DFT results

alpha-Al2O3 (R-3c), C on O's site, charge 0, C2 symmetry, local vibrational mode: the only one / r2SCAN meta-GGA (remark: its lab check passed, but had no case like this; may lie within the host's longitudinal optical band) / ¹²C→¹³C isotope shift of the harmonic frequency for the defect's C atom: -23.9 1/cm